## InGa2As3 in P3m1
PBEsol results
enthalpy of formation: -0.25 eV per atom